Calculated properties

| compound | case | method | remark | E_vac − E_VBM averaged over both surfaces [eV] | E_ea averaged over the two sides [eV] | computed energy band gap (counting any surface states) [eV] |
|---|---|---|---|---|---|---|
| suspended 12-cation-layer-thick membrane cut parallel to the (100) plane of polar orthorhombic HfO2 (Pmn2_1) | 3.4 x 5.1 x 3.8 Å reference cell for hkl, uncovered surfaces | r2SCAN+rVV10 | not checked against measurements; the k-mesh can miss a band edge | 5.63 | 1.98 | 3.66 |